{"formula": "HgAs2", "sg": "P21/c, no. 14", "xc": "r2SCAN+rVV10", "mean Hg Bader volume [Å^3]": 28.4, "mean As Bader volume [Å^3]": 25.4}
{"formula": "KTb2CuS4", "sg": "Cmcm, no. 63", "xc": "r2SCAN", "elastic stiffness C44 [GPa]": 26.9, "elastic stiffness C55 [GPa]": 32.6, "elastic stiffness C66 [GPa]": 44.9}
{"formula": "Au3Sn5Sb", "sg": "P2/m", "xc": "HSE06", "calculated E_g (with SOC) [eV]": 0.00}
{"formula": "C14 Laves phase CsNa2", "sg": "P63/mmc", "xc": "r2SCAN", "imaginary part of the dielectric constant due to interband transitions at 3 eV": 0.63, "imaginary part of the dielectric constant due to interband transitions at 5 eV": 0.18}
{"formula": "BaCuSnP", "sg": "P4/nmm, no. 129", "xc": "r2SCAN+rVV10", "absolute value of the nuclear quadrupole coupling constant of copper [MHz]": 2.25, "highest nuclear quadrupole resonance frequency of copper [MHz]": 1.12, "tin electric field gradient (V_zz) [×10²¹ V/m²]": -9.33, "tin electric field gradient (EFG) asymmetry parameter": 0.00, "phosphorus electric field gradient (V_zz) [×10²¹ V/m²]": 0.72, "phosphorus electric field gradient (EFG) asymmetry parameter": 0.00}
{"formula": "TiPtCu2Zn", "sg": "P21/m, no. 11", "xc": "r2SCAN", "mean Ti Bader volume [Å^3]": 9.6, "mean Pt Bader volume [Å^3]": 20.2, "mean Cu Bader volume [Å^3]": 12.9, "mean Zn Bader volume [Å^3]": 12.2}
{"formula": "BiCuOTe", "sg": "P4/nmm, no. 129", "xc": "r2SCAN", "volume [A^3/atom]": 19.5}
{"formula": "NH4BePO4", "sg": "Pna21, no. 33", "xc": "r2SCAN", "CBM effective mass [m₀]": 0.55}